DFT results

| Formula | System | Functional | Remark | Ground-state partial charge on Ge from Bader analysis [e] | Atoms-in-molecules (AIM) charge on Ge with the core vacancy present and its charge counted [e] |
|---|---|---|---|---|---|
| clean Ge(100)-p(2×2) with buckled dimers | surface Ge atom (bonded to 3 Ge, and to Al of the adsorbate; 0.3 Å below the adsorbate-free surface's top heavy atom) beside reacted AlEt3 (split into C4H10Al (on Ge) and C2H5 (on Ge)), adsorbed at a surface density of 0.78 × 10¹⁴ per cm² | r²SCAN on r²SCAN+rVV10 geometries | other products may be lower | -0.54 | -0.76 |